Simulation summary

- ordered Hf0.5Ti0.5Ni (#11): DFT (PBEsol) cell volume per atom 14.5 Å³ per atom
- Pd5MgTe (#123), chlorine replacing tellurium, site fraction 1/4: DFT (PBEsol) density of electronic states g(E) within roughly 0.4 eV on either side of the Fermi level 0.379 states/eV per atom